DFT results

With DFT-HSE06, we obtain for Au₄Ge₄Bi₃Sb (P3m1) a mean density of states in a window of roughly ±0.4 eV centred on EF of 0.395 states/eV per atom. Calculations on ordered Y₃Sn₀.₅Ge₀.₅C (Fm-3m) with HISS yield a mean density of states in a window of roughly ±0.4 eV centred on EF of 0.370 states/eV per atom, a GH of 73.10 GPa, a Young's modulus (Voigt–Reuss–Hill average) of 172.8 GPa, a maximum zone-centre vibrational frequency of the computational cell of 516.6 cm-1, an energy relative to the composition-weighted average of Y₃SnC and Y₃GeC in their Pm-3m forms of 3.849 meV/atom and a Poisson's ratio (Voigt–Reuss–Hill average) of 0.182. Calculations on MoW₂Ta₃ (Cmmm) with AM05 yield a mean density of states in a window of roughly ±0.4 eV centred on EF of 0.649 states/eV per atom and an energy relative to the composition-weighted average of W₅Mo and Ta₅Mo in their Cmmm forms of -107.1 meV/atom. With DFT-HSE06, we obtain for Sc₃SiSe₂ (Immm) a mean density of states in a window of roughly ±0.4 eV centred on EF of 0.280 states/eV per atom. Calculations on TiWCoPt (Pmmm) with DFT (LDA) yield a mean density of states in a window of roughly ±0.4 eV centred on EF of 0.852 states/eV per atom. With r2SCAN+SOC, we obtain for MoTa₅N₆ (P-6) (remark: doubtful) a mean density of states in a window of roughly ±0.4 eV centred on EF of 0.276 states/eV per atom. With r2SCAN+rVV10, we obtain for Pd₃Mn (R-3m) a mean density of states in a window of roughly ±0.4 eV centred on EF of 0.741 states/eV per atom, a spin polarization P close to the Fermi level of -20.79 % and a max. atomic spin moment ms of 4.225 Bohr magnetons. Experimentally, Pd3Mn (phase not stated) has an ordered moment of 4 μB (for Mn, neutron diffraction). Calculations on ZrMoS4 (Pm) with M11-L yield a mean density of states in a window of roughly ±0.4 eV centred on EF of 0.535 states/eV per atom. With DFT-r2SCAN, we obtain for Au₄Nb (C2/m) a mean density of states in a window of roughly ±0.4 eV centred on EF of 0.712 states/eV per atom, a GH of 24.04 GPa, a Young's modulus (Voigt–Reuss–Hill average) of 68.96 GPa, a maximum zone-centre vibrational frequency of the computational cell of 173.3 cm-1, a Poisson's ratio (Voigt–Reuss–Hill average) of 0.434 and a polycrystalline longitudinal sound velocity of 3.503 km s⁻¹. Calculations on dizirconium silicide (Zr₂Si) (I4/mcm) with DFT-r2SCAN yield a mean density of states in a window of roughly ±0.4 eV centred on EF of 0.499 states/eV per atom. With DFT-r2SCAN, we obtain for ZnRhHf₄ (P4/mmm) a mean density of states in a window of roughly ±0.4 eV centred on EF of 0.593 states/eV per atom. Calculations on CuTaZrHf (I4/mmm) with rev-vdW-DF2 yield a mean density of states in a window of roughly ±0.4 eV centred on EF of 0.953 states/eV per atom. With DFT-PBEsol, we obtain for Mo₂WTiSi₈ (P4/mmm) a mean density of states in a window of roughly ±0.4 eV centred on EF of 0.234 states/eV per atom, a GH of 168.0 GPa, a Young's modulus (Voigt–Reuss–Hill average) of 394.6 GPa, an elastic stiffness c11 of 350.6 GPa, an elastic stiffness c12 of 143.5 GPa and an elastic stiffness c13 of 96.19 GPa. With DFT-r2SCAN, we obtain for Zn₃Pd₃Sc₄Mg₂ (Imm2) a mean density of states in a window of roughly ±0.4 eV centred on EF of 0.545 states/eV per atom and an energy relative to the composition-weighted average of Sc₂PdZn and Mg₂PdZn in their Fm-3m forms of -20.30 meV/atom. Calculations on Y2FeZnC (P4/mmm) with DFT (LDA) yield a mean density of states in a window of roughly ±0.4 eV centred on EF of 0.494 states/eV per atom. With optB88-vdW, we obtain for TaVIr2O8 (Immm) (-0.5% biaxial strain in the (001) plane) a mean density of states in a window of roughly ±0.4 eV centred on EF of 0.388 states/eV per atom, a spin polarization P close to the Fermi level of 28.86 % and a max. atomic spin moment ms of 1.040 Bohr magnetons.